{"compound": "Ti₂Fe₂Ir₂GaGe", "space_group": "P-4m2", "method": "r2SCAN", "largest atomic magnetic moment [μB]": 1.83, "saturation magnetic polarisation Js [T]": 0.00, "Fermi-level spin polarization magnitude [%]": 0.00, "energy gain of the FM state over the most stable alternative spin configuration [meV per magnetic atom]": -98}
{"compound": "CuCoIn2Se5", "space_group": "P-3", "method": "r2SCAN+rVV10", "remark": "the magnetic order is undecided", "largest atomic magnetic moment [μB]": 1.14, "saturation magnetic polarisation Js [T]": 0.01, "Fermi-level spin polarization magnitude [%]": 21, "energy gain of the FM state over the most stable alternative spin configuration [meV per magnetic atom]": 0.0}
{"compound": "Ba5SrNd2Fe4O15", "space_group": "Cc", "method": "r2SCAN+U+rVV10", "remark": "4f moments left out; the magnetic order is undecided", "largest atomic magnetic moment [μB]": 3.86, "saturation magnetic polarisation Js [T]": 0.28, "energy gain of the FM state over the most stable alternative spin configuration [meV per magnetic atom]": -71}
{"compound": "YCr₂As₃", "space_group": "I4/mmm", "method": "r2SCAN+rVV10", "remark": "the magnetic order is undecided", "largest atomic magnetic moment [μB]": 3.07, "saturation magnetic polarisation Js [T]": 0.49, "Fermi-level spin polarization magnitude [%]": 34, "energy gain of the FM state over the most stable alternative spin configuration [meV per magnetic atom]": 4}
{"compound": "IrMo3Te5", "space_group": "C2/m", "method": "r2SCAN+rVV10", "remark": "the magnetic order is undecided", "largest atomic magnetic moment [μB]": 0.29, "saturation magnetic polarisation Js [T]": 0.01, "Fermi-level spin polarization magnitude [%]": 7, "energy gain of the FM state over the most stable alternative spin configuration [meV per magnetic atom]": 0.0}
{"compound": "Fe3Cu5", "space_group": "P4/mmm", "method": "r2SCAN", "remark": "the magnetic order is undecided", "largest atomic magnetic moment [μB]": 2.93, "saturation magnetic polarisation Js [T]": 1.06, "Fermi-level spin polarization magnitude [%]": 50, "energy gain of the FM state over the most stable alternative spin configuration [meV per magnetic atom]": 1}
{"compound": "Fe8V7O24", "space_group": "P1", "method": "r2SCAN+U", "largest atomic magnetic moment [μB]": 3.90, "saturation magnetic polarisation Js [T]": 0.84, "energy gain of the FM state over the most stable alternative spin configuration [meV per magnetic atom]": -126}
{"compound": "Tc₃MnRu₃B₃", "space_group": "P6₃mc", "method": "PBEsol", "largest atomic magnetic moment [μB]": 1.32, "saturation magnetic polarisation Js [T]": 0.00, "Fermi-level spin polarization magnitude [%]": 0.00, "energy gain of the FM state over the most stable alternative spin configuration [meV per magnetic atom]": -17}